Simulation summary

With r2SCAN+rVV10, we obtain for antipolar o-ZrO$_{2}$ (Pbca) with 3.12% anion-site C doping compensated by V_O on 3.12% of O sites (fully relaxed Zr$_{32}$C$_{2}$O$_{60}$ supercell) an effective CN of Zr of 6.6, an average bond length l$_{av}$ of Zr of 2.152 Å, an effective CN of O of 3.4, an average bond length l$_{av}$ of O of 2.149 Å, an effective CN of C of 3.9 and an average bond length l$_{av}$ of C of 2.176 Å.